Calculated properties

1. ZnO:Ge (P6_3mc, N_Ge = 5.9×10²⁰ cm⁻³, substitutional on 1.39% of the Zn sublattice), periodic array of neutral dopants, at the undoped r2SCAN lattice: r²SCAN (remark: not checked against measurements) mean Δa/a0 (free cell) 0.144 %, fractional change in the c lattice constant if the supercell were relaxed 0.218 %, stress-free strain perpendicular to c 0.107 %, ratio of linear lattice strain to dopant concentration, ε/N 2.45 Å³, calculated lattice-strain contribution to the doping-induced band gap change -0.008 eV